First-principles data

Crystal  Space group  Theory  Result
C₁₈H₁₂Br₂F₄N₂  P1̄  r2SCAN+rVV10  minimum carbon–hydrogen bond distance d_min 1.08 Å; minimum carbon–fluorine bond distance d_min 1.33 Å; minimum carbon–nitrogen bond distance d_min 1.33 Å; first-neighbor distance r(C–C) 1.38 Å; minimum carbon–bromine bond distance d_min 1.87 Å
K2Y2UTe6  C2/m  r2SCAN+rVV10  minimum uranium–tellurium bond distance d_min 3.07 Å; minimum yttrium–tellurium bond distance d_min 3.08 Å; minimum potassium–tellurium bond distance d_min 3.49 Å
Sr5PbO6  C2/m  DFT-r2SCAN  minimum strontium–oxygen bond distance d_min 2.53 Å; minimum lead–oxygen bond distance d_min 2.63 Å
MgCd₃Te₄  P4̄3m  r2SCAN+rVV10  minimum magnesium–tellurium bond distance d_min 2.78 Å; minimum cadmium–tellurium bond distance d_min 2.82 Å
Rb₃NaIrO₆  R3̄c  DFT-r2SCAN  minimum iridium–oxygen bond distance d_min 1.88 Å; minimum sodium–oxygen bond distance d_min 2.40 Å; minimum rubidium–oxygen bond distance d_min 2.83 Å
Co₂NiZnN  P4/mmm  DFT-r2SCAN  minimum cobalt–nitrogen bond distance d_min 1.86 Å; minimum nickel–nitrogen bond distance d_min 1.87 Å; minimum nickel–zinc bond distance d_min 2.64 Å
Y₄ZnSb  F4̄3m  DFT-r2SCAN  minimum yttrium–zinc bond distance d_min 3.03 Å; minimum yttrium–antimony bond distance d_min 3.04 Å
SrCoCuGe2  I-4m2  DFT-r2SCAN  minimum cobalt–germanium bond distance d_min 2.42 Å; minimum copper–germanium bond distance d_min 2.42 Å; minimum strontium–germanium bond distance d_min 3.26 Å
La₂Ir₄GaP₃  P4̄m2  DFT-r2SCAN  minimum iridium–phosphorus bond distance d_min 2.34 Å; minimum iridium–gallium bond distance d_min 2.46 Å; minimum lanthanum–iridium bond distance d_min 3.16 Å
Pd₂Cu₅Ag  I4/mmm  DFT-r2SCAN  minimum copper–silver bond distance d_min 2.62 Å; first-neighbor distance r(Cu–Cu) 2.62 Å; minimum palladium–copper bond distance d_min 2.62 Å
Fe₂NbV₃(PO₄)₆  P1  r2SCAN+U  minimum phosphorus–oxygen bond distance d_min 1.49 Å; minimum niobium–oxygen bond distance d_min 1.91 Å; minimum vanadium–oxygen bond distance d_min 1.92 Å; minimum iron–oxygen bond distance d_min 2.09 Å
SrMg₄Pt₂  P4₂/mnm  DFT-r2SCAN  minimum magnesium–platinum bond distance d_min 2.72 Å; minimum strontium–platinum bond distance d_min 3.22 Å
Fr₂Tl₃Pb  C2/c  DFT-r2SCAN  minimum thallium–lead bond distance d_min 3.20 Å; first-neighbor distance r(Tl–Tl) 3.24 Å; minimum francium–thallium bond distance d_min 4.00 Å
Hf₂Ru₃Ga₂  C2/m  DFT-r2SCAN  minimum ruthenium–gallium bond distance d_min 2.51 Å; minimum hafnium–ruthenium bond distance d_min 2.70 Å
Mg₆Cu₇  R3̄m  DFT-r2SCAN  first-neighbor distance r(Cu–Cu) 2.50 Å; minimum magnesium–copper bond distance d_min 2.73 Å
Co₂Al₅  P6₃/mmc  DFT-r2SCAN  minimum cobalt–aluminum bond distance d_min 2.32 Å
PuTcF7  P21  r2SCAN+U  minimum technetium–fluorine bond distance d_min 1.93 Å; minimum plutonium–fluorine bond distance d_min 2.27 Å
K₂SiS₃  C2/m  r2SCAN+rVV10  minimum silicon–sulfur bond distance d_min 2.07 Å; minimum potassium–sulfur bond distance d_min 3.11 Å
Ba₅Sr₂Nb₃O₁₅  I4  DFT-r2SCAN  minimum niobium–oxygen bond distance d_min 1.85 Å; minimum strontium–oxygen bond distance d_min 2.43 Å; minimum barium–oxygen bond distance d_min 2.68 Å
LiIn2S3I  Cm  r2SCAN+rVV10  minimum lithium–sulfur bond distance d_min 2.43 Å; minimum indium–sulfur bond distance d_min 2.44 Å; minimum indium–iodine bond distance d_min 2.72 Å
Sc7Mg2Co2  Imm2  DFT-r2SCAN  minimum scandium–cobalt bond distance d_min 2.54 Å; minimum scandium–magnesium bond distance d_min 3.06 Å
LaY₂AcSe₄  P2/m  r2SCAN+rVV10  minimum yttrium–selenium bond distance d_min 2.86 Å; minimum lanthanum–selenium bond distance d_min 3.08 Å; minimum actinium–selenium bond distance d_min 3.10 Å
K2NdP5O15  Cc  DFT-r2SCAN  minimum phosphorus–oxygen bond distance d_min 1.47 Å; minimum neodymium–oxygen bond distance d_min 2.35 Å; minimum potassium–oxygen bond distance d_min 2.63 Å
PdPtAgBi  F4̄3m  DFT-r2SCAN  minimum palladium–silver bond distance d_min 2.88 Å; minimum palladium–bismuth bond distance d_min 2.88 Å; minimum platinum–silver bond distance d_min 2.88 Å